CrBiTe2 [R-3m]
functional: DFT (PBEsol)
formation enthalpy: -0.1 eV per atom